Computed values

Compound, Case, Theory, Remark, Atoms-in-molecules (AIM) charge on Cl in the ground state [e], Bader charge of Cl with the core hole (hole charge included) [e], Adsorbate Bader electron gain in the core-hole state (overstates charge transfer)
"silanol-terminated SiO₂ (α-cristobalite, (101) face) with 4.9 single ≡Si–OH sites per nm²", "Cl atom (in C2H5Cl3Mo; bonded to Mo; accepting an H bond from O) of the adsorbed product of the step O-MoCl4* + BEt3 → O-MoEtCl3* + BEt2Cl (earlier: MoCl5 binds at O-H and loses Cl as HCl), coverage 0.61 per nm²", r2SCAN on r2SCAN+rVV10 geometries, the product may have lower forms, -0.51, 0.09, 0.16